First-principles data

RhO(MeCp) adsorbed on Rh(100) by rev-vdW-DF2 (remark: a bond is so stretched that an adsorbate may be little more than its pieces) => Rh–O bond length in the adsorbate 1.85 angstrom